Simulation summary

asymmetric Σ51 (1 -4 0)/(-10 -2 7) grain boundary (48.9°) in bcc Mo with an interstitial O atom, number 23 of 121 candidate sites, most stable first, ranked by a machine-learned force field, solute areal density 0.81 nm⁻² | r²SCAN | shortest O-Mo distance 2.00 Å | Bader charge of the O solute -1.24 e | Voronoi volume of the O solute 11.7 Å³